Hg₂Zn₂S₃Se in Cm, monoclinic, Bi_Se, 1 out of 4 by DFT (r2SCAN) → energy of substitution 2.60 eV
MgPdAu₆(100) slab in I4/mmm, tetragonal, 4.0-Å-thick slab by DFT (r2SCAN) → WF 4.98 eV
WMo2Ge6 in Immm, (010) surface, 12.3 Å film by HSEsol → theoretical energy gap 0.00 eV
Ba₂PtCuZn₆ in R-3m, rhombohedral, Ga_Zn, 1 out of 18 by DFT (PBEsol) → energy of substitution -0.34 eV
NiS6F2 in C2/m, sheet, 2 layers by hybrid DFT (HSE06) (remark: not the ground state) → magnetic moment per atom 0.22 Bohr magnetons per atom
ZrMo₂O₈ in C2/m, monoclinic, Ta_Zr, 1 out of 4 by r2SCAN+rVV10 → energy of substitution 2.23 eV
D022 Pd₃In, Sn_Pd (site 2 of 2), 1 out of 24 by hybrid DFT (HSE06) → electronic DOS in a window of about ±0.4 eV centered on the Fermi energy 0.279 states/eV per atom
Ti₅V₃C₂N₂(010) slab in Cm, monoclinic, 10.2-Å-thick slab by PET-OMat-S (machine-learned potential) → surface energy σ 2.20 J/m^2
Au5Sn4 in I4/m, (001) surface, 8.1 Å film by hybrid DFT (HSE06) (remark: doubtful) → electronic DOS in a window of about ±0.2 eV centered on the Fermi energy 0.352 states/eV per atom
LiAuS2 in C2/m, (010) surface, 12.4 Å film by DFT (PBEsol) → electron affinity χ 4.54 eV
Co5Ni2 in C2/m, (001) surface, 10.8 Å film by r2SCAN+rVV10 (remark: doubtful: it includes the strain energy of another functional's geometry) → surface energy σ 3.00 J/m^2
MgZrIrAl in F-43m, cubic by DFT (r2SCAN) → theoretical widest DOS gap near the Fermi level EF 1.154 eV, theoretical highest occupied to lowest unoccupied eigenvalue gap 1.154 eV
WTi2S6 in P-31m by PBEsol+SOC → electronic DOS in a window of about ±0.4 eV centered on the Fermi energy 0.555 states/eV per atom, highest spin magnetic moment among all atomic sites 0.580 Bohr magnetons, magnitude of the largest atomic orbital magnetic moment 0.048 Bohr magnetons
Zr₆FeSn₂ in P-62m, hexagonal by DFT (PBEsol) (remark: doubtful: the average over energy may be far from the value at the Fermi level itself, and can even change the other way) → electronic DOS in a window of about ±0.4 eV centered on the Fermi energy 1.036 states/eV per atom
RbAg₃Se₂ in C2/m, monoclinic, Seᵢ×, pure-element reservoirs, 36-atom supercell by DFT (r2SCAN) → formation enthalpy 1.06 eV
Ta₅VCN₅ in P3m1, trigonal, Sn_V, 1 out of 4 by TM (remark: doubtful: it includes the strain energy of another functional's geometry) → energy of substitution 4.88 eV